DFT (r2SCAN) run on MgAg2Cu, (100) slab, film thickness ca. 10 Å, Miller indices {110} in the underlying tetragonal lattice, Cd substitution at the outermost Ag positions finished: calculated energy gap = 0.00 eV